First-principles data

formula	space group	functional	computed band gap [eV]
SrCaCd<sub>4</sub>Bi<sub>4</sub>	P2/m, monoclinic	PBE	0.00